DFT results

Ir in place of one Si atom 0.5 Å below the Si/Ti-terminated C54-TiSi2(131) surface, axes a < b < c, Ir relaxes off the site by BEEF-vdW on rescaled rev-vdW-DF2 geometries (remark: the same calculation in rev-vdW-DF2 missed its lab check on pure metals; metastable, as a structure with a displaced host atom lies lower) => E_f(Ir_Si) with respect to solid Ir and Si -0.12 eV, energy of the impurity at this site relative to the same kind of site 4.6 Å deep (negative means more stable here) -1.15 eV